r2SCAN with HSE06 band edges + a hydrogenic model with r2SCAN's band mass run on wurtzite GaN, interstitial lithium (Li_i) (remark: a lower state may be missing; the host's gap may be too narrow) finished: transition level above valence band (+1/0) = 3.19 eV, transition level below conduction band (+1/0) = 0.03 eV
r2SCAN run on LaNi2In [Pmma], r2SCAN structure, axes b < a < c finished: mean Fermi velocity = 4.62 ×10⁵ m/s
LC-ωPBE-D3(BJ)/SMD//B3LYP-D4 run on aqueous oxidation of the Si-H bond of Si(OSiH3)3-H (a cluster model of silicon's native oxide) by ClO⁻, 3 further explicit waters, etchant at 1 mol/L, multistep oxidation (remark: this method missed its lab check; the change with temperature is unreliable) finished: log10 of the Eyring rate per bond in s⁻¹ (80 °C, 1 mol/L of etchant) = -2.8
r2SCAN+rVV10 run on wurtzite GaN doped with 41.7% Gd on the cation sites, stress-free, one quasi-random Ga28Gd20N48 cell, single domain (remark: this method missed its lab check) finished: piezoelectric constant d33 = 18.7 pm/V, piezoelectric constant d31 = -8.8 pm/V, piezoelectric constant d15 = -7.8 pm/V, piezoelectric constant d33,f of a clamped film (along c) = 8.44 pm/V
HISS run on interstitial O2 molecule in 1:3:6 amorphous In-Ga-Zn oxide (ratio In:Ga:Zn), mean over sites beside voids (remark: a learned potential made the glass; not checked against measurements, and a related check on crystals missed) finished: effective correlation energy U = 0.04 eV
ωB97M-V//ωB97X-D3(BJ) run on gaseous FeH(CO)3, name: tricarbonylhydridoiron finished: change in the cation's energy on relaxing from the neutral's geometry = -0.44 eV
PBEsol (partly with r2SCAN force constants) + T-matrix and Boltzmann transport run on cubic In2O3, gold at the indium position (Au_In), S6-symmetric In site, charge +2, no free-carrier scattering, 1e20 defects/cm³ (remark: the same calculation in r2SCAN missed its lab check on dopants that give free carriers; the defect's scattering is probably a little low) finished: lattice thermal conductivity at 300 K (free paths limited by boundaries to 20 nm) = 3.37 W/(m K), lattice thermal conductivity at 300 K (free paths limited by boundaries to 100 nm) = 5.55 W/(m K), lattice thermal conductivity at 300 K (free paths limited by boundaries to 1000 nm) = 9.24 W/(m K)
PBEsol run on one Cu adatom on Cu(111) with substitutional Zn at x = 0.25 in the first atomic layer (remark: the same calculation in r2SCAN+rVV10 missed its lab check on metal adatoms; the added element's arrangement is assumed) finished: adsorption energy from the free atom (negative if bound) = -3.068 eV
r2SCAN + one-dimensional multiphonon theory with HSE06 coupling run on beta-Si3N4 [P63/m], O on N's site, on the N site with 3 Si neighbours at a mean 1.73 Å, net spin 1 μB at charge 0 and 0 μB at charge -1 (remark: one charge is never the lowest (negative U); such values missed their lab check badly, and real capture can be far faster) finished: direct multiphonon capture cross-section at 300 K (electron capture at charge 0) = 9e-17 cm²
scalar-relativistic r2SCAN run on isolated neutral Sc–Zr diatomic system, lowest electronic state found, spin-unrestricted finished: expectation value of S² (0.25 Å apart) = 0.86, expectation value of S² (0.3 Å apart) = 8.75, expectation value of S² (0.35 Å apart) = 3.76, expectation value of S² (0.4 Å apart) = 3.76, expectation value of S² (0.45 Å apart) = 3.76, expectation value of S² (0.5 Å apart) = 0.77
HSE06 run on Cu2O [Pn-3m], nickel at the copper position (Ni_Cu) (remark: a charge may not be stable; this method missed its lab check) finished: lowest stable charge = -1 e
r2SCAN+rVV10 run on substitutional Hf_Zr defect at the (010) 180° domain wall of Pca2_1 Hf0.5Zr0.5O2, with the tetragonal pattern kept and the polar layers in register, cations ordered in planes that alternate along c, charge 0, defect at (0.5, 0, 0.5) of the non-polar parent's cell, one defect per 53 Å² of wall, wall moving with oxygen staying in its cation tetrahedron (remark: not checked against measurements) finished: barrier for the wall to step through the defect (easier direction) = 0.166 eV, barrier for the wall to step through the defect (harder direction) = 0.197 eV, highest overall climb for the wall to pass the defect (easier direction) = 0.197 eV, highest overall climb for the wall to pass the defect (harder direction) = 0.197 eV, barrier for the same area of wall without the defect = 0.141 eV